Simulation summary

## Ge, niobium substitutional, neutral, 1 unpaired electron, Nb relaxed off the site, like an interstitial beside a vacancy, 1e20 defects/cm³
r2SCAN + T-matrix and Boltzmann transport results
remark: this method missed its lab check; leaves out scattering by the defect's spin or reorientation; rough, as its electronic state depends on the k-points
avg. phonon-defect relaxation rate 1/τ_def (f = 0.5 THz): 0.098 ns⁻¹
avg. phonon-defect relaxation rate 1/τ_def (f = 1 THz): 2.1 ns⁻¹
avg. phonon-defect relaxation rate 1/τ_def (f = 1.5 THz): 61 ns⁻¹
avg. phonon-defect relaxation rate 1/τ_def (f = 2 THz): 80 ns⁻¹
avg. phonon-defect relaxation rate 1/τ_def (f = 3 THz): 140 ns⁻¹
avg. phonon-defect relaxation rate 1/τ_def (f = 4 THz): 160 ns⁻¹

## AlSb, tungsten replacing aluminum, charge +1, 2 unpaired electrons, no free-carrier scattering, 1e20 defects/cm³
r2SCAN + T-matrix and Boltzmann transport results
remark: this method missed its lab check on dopants that give free carriers; the defect's scattering is probably a little low; leaves out scattering by the defect's spin or reorientation
avg. phonon-defect relaxation rate 1/τ_def (f = 0.5 THz): 0.16 ns⁻¹
avg. phonon-defect relaxation rate 1/τ_def (f = 1 THz): 4.6 ns⁻¹
avg. phonon-defect relaxation rate 1/τ_def (f = 1.5 THz): 85 ns⁻¹
avg. phonon-defect relaxation rate 1/τ_def (f = 2 THz): 58 ns⁻¹
avg. phonon-defect relaxation rate 1/τ_def (f = 3 THz): 50 ns⁻¹

## beta-Ga2O3 (space group C2/m, No. 12), interstitial zinc atom, charge +2, no free-carrier scattering, 1e20 defects/cm³
PBEsol (partly with r2SCAN force constants) + T-matrix and Boltzmann transport results
remark: the same calculation in r2SCAN missed its lab check on dopants that give free carriers; the defect's scattering is probably a little low; the longest shear waves are probably too slow
avg. phonon-defect relaxation rate 1/τ_def (f = 1 THz): 1.4 ns⁻¹